Computed values

When O-deficient site (V_O) with 2 H added, close to the a-Al₂O₃/a-InGaZnO₄ interface (d_int = 6.6 Å (in a-InGaZnO₄, from interface #2)) is calculated with TASK (remark: one site in one model; one charge is only metastable; the glass itself may hold the carrier; the passivant doesn't stay bonded at the defect; a nearby site is lower; a lower state of another sort isn't counted; includes a wider rearrangement of the stack; an unsure charge correction; the same calculation in HSE06 missed its lab check), the transition level above valence band of amorphous InGaZnO4 (+4/+3) is 3.15 eV.
When the oxygen vacancy complexed with NH in the vicinity of the SiO₂/InGaZnO₄ interface (both amorphous, model 2) (d_int = 3.2 Å (in a-InGaZnO₄, from interface #1)) is calculated with HISS (remark: one site in one model; the passivant doesn't stay bonded at the defect; includes a wider rearrangement of the stack; the same calculation in HSE06 missed its lab check), the transition level above valence band of amorphous InGaZnO4 (+2/0) is 1.50 eV.